At the HISS level, Mo$_{6}$C$_{2}$AsP (No. 38) (remark: doubtful: the cell and its end members may not have kept one structure) shows an energy of mixing from Mo3CAs and Mo3CP in the Cmcm structure of 10.68 meV/atom.